First-principles data

## Ag2SiO3 (P212121)
derived from r2SCAN and from the RPA on the volume (on r2SCAN's orbitals) results
contraction due to the RPA correction: 0.2 %